At the LAK on r2SCAN geometries level, a Ga atom (neighbours O at 1.79, 1.89 and 1.91 Å; nearest metal Zn at 2.69 Å; 1.82 Å from the defect) with the most spin in its sphere at an O vacancy holding one H (charge 0; as H on metal; the missing O was bonded to 1 In, 1 Ga and 2 Zn; nearest metals Ga at 1.8 Å, Zn at 1.9 Å, Zn at 2.2 Å, In at 2.4 Å and Zn at 3.4 Å) in amorphous InGaZnO4 (cooled at 270 K/ps) (remark: a learned potential made the glass; it may ionize in a larger cell; this form is never the stable one in HSE06) shows a s-orbital spin population in the atom's PAW sphere of 0.069 electrons, a p contribution to the atom's net spin in its projector augmented-wave (PAW) sphere of 0.072 electrons and a d contribution to the atomic spin moment inside the PAW sphere of 0.010 electrons.
According to r²SCAN, an O atom (neighbours Ga at 1.87 Å (which has 4 O), Zn at 1.95 Å (4 O), In at 2.11 Å (3 O); 3.5 Å from the defect) at an O vacancy holding one H (charge 0; as H on metal; the missing O was bonded to 1 In, 1 Ga and 2 Zn; nearest metals In at 1.6 Å, Zn at 2.3 Å, Zn at 2.4 Å, Ga at 2.4 Å and Ga at 3.5 Å) in amorphous In-Ga-Zn oxide (In:Ga:Zn = 1:1:2) (remark: a learned potential made the glass; this form is never the stable one in HSE06) has a s-orbital spin population in the atom's PAW sphere of 0.007 electrons and a p contribution to the atom's net spin in its projector augmented-wave (PAW) sphere of 0.068 electrons.